PET-OMAD-S (machine-learned potential) gives Mg$_3$Zn$_3$S$_5$Se [P3m1] an arithmetic mean of the Voigt and Reuss shear moduli of 22.00 GPa, a VRH Young's modulus of 59.07 GPa, an elastic constant C$_{11}$ of 95.66 GPa, an elastic constant C$_{12}$ of 49.90 GPa, an elastic constant C$_{13}$ of 40.26 GPa and an elastic constant C$_{33}$ of 110.1 GPa.
DFT (PBEsol) predicts that YNbGa [P4/nmm] (remark: without LO-TO splitting) has a highest optical phonon frequency at Γ of 237 cm-1.
PET-OMat-S (machine-learned potential) gives GaAl$_4$N$_5$ [R3m] (at 8 GPa) a cell volume per atom of 10.5 A^3/atom.
DFT (PBEsol) gives SnSiO$_4$ [Pmn2$_1$] (in the SnGeO$_4$ lattice) a computed minimum direct energy gap of 1.121 eV.
DFT (PBEsol) predicts that Zr$_3$NiCu$_2$Al$_3$ [P$\bar{6}$2m] has a density of states N(E) averaged over approximately E$_F$ ± 0.2 eV of 0.533 states/eV per atom, an arithmetic mean of the Voigt and Reuss shear moduli of 76.30 GPa, a VRH Young's modulus of 193.2 GPa, an elastic constant C$_{11}$ of 222.6 GPa, an elastic constant C$_{12}$ of 84.34 GPa and an elastic constant C$_{13}$ of 107.4 GPa.
DFT (PBEsol) predicts that HfZr$_5$C$_3$N$_3$ [P3m1] has a heat of formation of -1.32 eV per atom.
DFT (PBEsol) predicts that ScAl$_4$AgSe$_8$ [R3m] has a m$_e$* of 0.13 m₀.
DFT (r2SCAN) gives NbIr$_7$ [Fm$\bar{3}$m] a bulk resistivity at room temperature of 11.5 μΩ cm.
SevenNet-0 (machine-learned potential) predicts that V$_2$MoCr [Cmmm] has a cell volume per atom of 13.5 A^3/atom.
DFT (r2SCAN) gives Sc4SSe5 [C2/m] an average Sc-site bond length (6 nearest neighbors) of 2.689 Å.
rVV10 predicts that MoMn$_2$Al [Fm$\bar{3}$m] ((001) biaxial strain, ε = -3%) has a net magnetization of 0.25 Bohr magnetons per atom.
PBE0+SOC predicts that Cd2Zn3S4Se [I-4m2] (on the lattice of Mg2Zn3S4Se) has a computed band gap of 3.03 eV.